At the DFT-r2SCAN level, cubic Cu2ScY (Fm-3m, cubic) shows a density of 5.73 g/cm³, an energy above competing phases of 34 meV/atom, a cohesive energy of 4.21 eV/atom and a states at Fermi level of 0.57 per eV per atom.